The (11-20) surface of ordered Mg0.5Zn0.5O in R3m (t_film = 6.5 Å) was studied in DFT (r2SCAN), where its ionization potential equals 5.86 eV.

An atomically thin sheet of ordered Hf0.5Zr0.5S2 in C2/m (2L) was studied in HSE06@PBE, where its ionization potential equals 6.95 eV.

The (100) surface of ordered Ga0.2Al0.8Sb in Imm2 (t_film = 6.5 Å) was studied in DFT (r2SCAN), where its ionization potential equals 5.08 eV.

The (11-20) surface of w-BN in P63mc (10.2 Å film) was studied in DFT (PBEsol), where its ionization potential equals 6.75 eV.